Calculated properties

formula  space group  case  functional  remark  result
GaSb  F4̄3m, cubic  Sb primary knock-on atom (PKA), E_PKA = 15.7 eV, one run, T = 0 K, 144 atoms, CN = 4 (Ga), initial velocity along [0.17 -1 0.01], 48° off the PKA→bonded neighbor vector, impact parameter b = 1.8 Å to Ga 4.8 Å ahead  HSE06 on r2SCAN geometries  not checked against measurements  max. PE over trajectory frames (perfect lattice taken as zero) 13.68 eV
interstitial O near the interface of amorphous HfO2 on amorphous SiO2  -  1.3 Å into the amorphous HfO2 from interface 1, bonded to 3 Hf at charge +1, bonded to 1 Hf + 1 Si at charge -2  HISS  one site in one model; shallow levels aren't counted; includes a wider rearrangement of the stack; the defect moves or rebonds away from this site; its depth differs with its charge  stable charge state at the a-HfO₂ VBM 1 e; q(E_F = E_CBM), a-HfO₂ -2 e
bulk solid CuO  P21/c  etch reaction CuO(s) + 2 Hacnac(g) → Cu(acnac)2(g) + H2O(g) (acnac = 4-iminopent-2-en-2-olate)  RPBE//r2SCAN+rVV10  only r2SCAN+rVV10 has a lab check's verdict; r2SCAN+rVV10 distorts this crystal's cell  ΔE_overall per atom removed -0.33 eV
gaseous ZnEt(OSiH3)  -  name: ethyl(siloxo)zinc  binary-encounter-Bethe (BEB) theory on G0W0 levels//ωB97X-D3(BJ)  not checked against measurements  electron energy at the ionization cross section maximum 80 eV
reaction Rh(CH2CHCHCH2)(Cp)* → Rh(Cp)* + CH2CHCHCH2* on Rh(211) precovered with 11.2 H per nm²  -  in-plane cell area 1.78 nm²  rev-vdW-DF2  this method missed its lab check on clean surfaces' barriers  E_a from the adsorbed reactant 0.10 eV; transition-state energy relative to the gas-phase reactant -2.74 eV
α-Al₂O₃  -  Mn_Al, μ_tot(q = +1) = 3 μB, μ_tot(q = 0) = 4 μB  DFT-r2SCAN  -  mass-weighted lattice relaxation ΔQ between the +1 and 0 charge states 1.39 amu^½ Å; maximum displacement of any atom between the q = +1 and q = 0 geometries 0.14 Å
Si-site B complexed with H in the vicinity of the Si(001)–Si₃N₄ interface  -  3.8 Å on the silicon side of interface no. 1  DFT-r2SCAN  one site in one model; this method missed its lab check  B–H separation at charge state 0 1.232 Å; harmonic-approximation B-H stretch wavenumber ν̃ at q = 0 2248 1/cm; B-H stretch wavenumber with anharmonic correction, charge 0 2111 1/cm; harmonic B-D bond-stretching wavenumber, charge state q = 0 1657 1/cm; B-D stretch frequency including anharmonicity, defect charge 0 1582 1/cm
2-atom Re cluster on Si(100)-(2×1):H with one H on each dimer atom  -  minimum-energy geometry found, adsorbate–surface reaction allowed  r2SCAN+rVV10  it reacts with the surface, and a lower structure may well be missing  shortest Re-Re internuclear distance in the cluster 2.27 Å; d_min to surface H 1.65 Å; total Bader charge of the cluster 0.69 e; total Hirshfeld spin moment of the cluster 0.0 Bohr magnetons; cluster–support adhesion energy, E_adh (gas-phase cluster fixed in the adsorbed geometry as reference, positive for binding) 8.06 eV
ZnInGaO₄  R3m, rhombohedral  Cr_Zn, modeled as ordered, net defect charge +2 e, 2S = 2, defects at 1 × 10²⁶ m⁻³, scattering by free carriers omitted  PBEsol (partly with r2SCAN force constants) + T-matrix and Boltzmann transport  the same calculation in r2SCAN missed its lab check on dopants that give free carriers; the defect's scattering is probably a little low; leaves out scattering by the defect's spin or reorientation; the real, disordered material conducts heat much less well  average phonon-defect relaxation rate 1/τ at 0.5 THz, force-constant change only 0.018 ns⁻¹; average phonon-defect relaxation rate 1/τ at 1.5 THz, force-constant change only 3.6 ns⁻¹; average phonon-defect relaxation rate 1/τ at 3 THz, force-constant change only 40 ns⁻¹
HfZrO4  P-1  interstitial Pt, an ordered alloy  G0W0@r2SCAN + r2SCAN relaxation energies  a lower state may be missing; spin-orbit coupling matters here, and is left out; less sure for a partly filled d or f shell; an unsure finite-size correction; the host's gap may be too narrow; not converged with the cell's size; not checked against measurements  (4+/2+) transition level above the valence band 0.68 eV
amorphous ternary oxide containing gallium and zinc in a mole ratio of 1 to 1  -  Ga atom (bonded to 4 O; 2.38 Å from the defect) at interstitial H (charge +1; as a hydroxyl; nearest metals Ga at 2.4 Å, Zn at 2.6 Å, Zn at 2.6 Å, Ga at 2.6 Å and Zn at 2.7 Å)  LAK on r2SCAN geometries  such values missed their lab check; a learned potential made the glass  NQCC C_Q for Ga-71 -8.8 MHz
NH₃* → NH₂* + H* step on the (111) facet of Ir precovered with 1.9 hfac per nm²  -  1.61 nm² cell, hfac: hexafluoroacetylacetonate  harmonic transition-state theory on optB88-vdW//rev-vdW-DF2  the same calculation in rev-vdW-DF2 missed its lab check on clean surfaces' barriers; the layer rearranges into a higher form than its reference, and a lower one may exist  common logarithm of the rate constant of the back reaction in s⁻¹ per site, at 300 °C and unit coverages 4.9
polar orthorhombic (Pca21) ZrO₂ with Se on 3.12% of the anion sites  -  stress-free Zr₃₂O₆₂Se₂ supercell, lowest-barrier unconstrained polarization reversal pathway found in 32 f.u.  DFT-r2SCAN  not checked against measurements  polarization reversal barrier 23.4 meV per formula unit
adsorbate-free (100) surface of Si₀.₅Ge₀.₅ with p(2×2)-ordered tilted dimers  -  C atom (bonded to H and 2 C, and to Ge of the surface) of intact adsorbed RuCp2, adsorption density 0.82 nm⁻²  PBEsol ΔSCF on r2SCAN+rVV10 geometries  its lab check passed, but had no case like this; one random arrangement of the alloy; partly dissociated, with a bond stretched by over 18%  C 1s binding energy (referenced to the vacuum level of the adsorbate-free surface, calibrated to one measured line) 289.31 eV
CuBr (110) surface  -  reaction Cu* + Br* + CO(g) → Cu vacancy + CuBr(CO)(g) at a top Cu atom (originally bonded to 3 Br), surface area of 1.78 nm² per cell  ωB97M-V//r2SCAN+rVV10  not checked against measurements; the whole slab distorted, so it may not be the real surface  ΔE_overall per atom removed 1.32 eV
monoclinic HfO₂  P2₁/c, monoclinic  nearest-neighbor In_Hf–In_Hf pair, charge 0, atom: O with 1 O at 1.50 Å, 1 In at 2.16 Å and 1 Hf at 2.22 Å, 2.2 Å from the defect  r2SCAN ΔSCF  such values missed their lab check  O 1s core-level shift relative to the same site in the perfect crystal 2.35 eV; ΔE_B(O 1s) relative to the perfect-crystal O site average 2.10 eV; initial-state contribution to the O 1s core-level shift relative to the same site in the perfect crystal 2.42 eV; screening contribution to the O 1s binding-energy shift with respect to the corresponding site in the pristine crystal -0.07 eV
the aqueous oxidation of the Si-Si bond of SiH2(SiH3)-SiH3 (a cluster model of silicon) by HO2⁻  -  no further explicit waters, etchant at 1 mol/L, multistep oxidation  ωB97M-V/C-PCM//B3LYP-D4  this method missed its lab check; no saddle was found, so a constrained structure stands in for it; with so few waters the separated reactants lie too high, so the etchant seems too reactive  free energy of the Si–O bond-forming transition state TS1 relative to the isolated reactants at 25 °C 24.2 kJ mol⁻¹
H₃PO₄-induced splitting of Ge(OH)₃-OGe(OH)₃ (GeO₂ model cluster) at its Ge–O bond under aqueous conditions  -  2 additional explicit water molecules, 1 M etchant, associative mechanism  ωB97M-V/C-PCM//B3LYP-D4  this method missed its lab check  relative Gibbs energy of the post-reaction complex (25 °C, separated reactants as zero) 13.7 kJ mol⁻¹
amorphous ternary oxide containing indium and zinc in a mole ratio of 1 to 5  -  O atom (bonded to 1 In and 3 Zn; 2.53 Å from the defect) at an O vacancy (charge +2; the missing O was bonded to 1 In and 3 Zn; nearest metals Zn at 1.7 Å, Zn at 1.9 Å, Zn at 2.5 Å, In at 2.7 Å and Zn at 3.3 Å)  HSE06 on r2SCAN geometries  such values missed their lab check; a learned potential made the glass; includes a lasting rearrangement of the glass  nuclear quadrupole coupling constant C_Q of ¹⁷O 3.41 MHz
bare (111)-oriented gold surface  -  surface Au atom (bonded to 9 Au, and to C of the adsorbate; 0.2 Å above the adsorbate-free surface's top heavy atom) beside the adsorbed product of the step AlMe3 → AlMe2* + Me*, adsorption density 0.86 nm⁻²  r2SCAN on r2SCAN+rVV10 geometries  the real surface's full reconstruction is left out; the product may have lower forms  Q_Bader of Au (ground state) 0.05 e; Bader charge on Au in the core-hole state, including the charge of the hole 0.36 e
amorphous In-Ga-Zn oxide (In:Ga:Zn = 3:1:2)  -  O atom (bonded to 1 In and 2 Zn; 3.50 Å from the defect) at an O vacancy (charge 0; the missing O was bonded to 3 In and 1 Ga; nearest metals In at 1.9 Å, In at 2.1 Å, In at 2.3 Å, Ga at 2.9 Å and Zn at 3.3 Å)  LAK on r2SCAN geometries  such values missed their lab check; a learned potential made the glass  nuclear quadrupole coupling constant C_Q of ¹⁷O 3.96 MHz
hexagonal La₂O₃  P3̄m1, trigonal  Sb_La, total magnetization (μB): 0 for q = +2, 1 for q = +1, metastable minimum for q = +1  r2SCAN + one-dimensional multiphonon theory with HSE06 coupling  one charge is never the lowest (negative U); one vibration describes it poorly; from an extrapolated curve; other routes probably dominate; depends on where the coupling is taken; such values missed their lab check badly, and real capture can be far faster  direct nonradiative multiphonon electron capture cross section at T = 300 K, initial charge state +2 8.9e-15 cm²
amorphous In2O3  -  In atom (bonded to 6 O; 3.48 Å from the defect) at an O vacancy holding two H (charge +2; as one H on metal and a hydroxyl; the missing O was bonded to 4 In; nearest metals In at 2.1 Å, In at 2.1 Å, In at 2.4 Å, In at 2.6 Å and In at 3.5 Å)  LAK on r2SCAN geometries  such values missed their lab check, which had only other elements; a learned potential made the glass  ¹¹⁵In quadrupolar coupling constant C_Q 129 MHz
surface reaction Al(CH₃)₃(ads) + PtF₆(ads) → Al(CH₃)₃F(ads) + PtF₅(ads) on Pt(111)  -  -  optB88-vdW//rev-vdW-DF2  this method puts whole depositions too far uphill; a bond is so stretched that an adsorbate may be little more than its pieces  ΔE_rxn (species adsorbed separately) -1.92 eV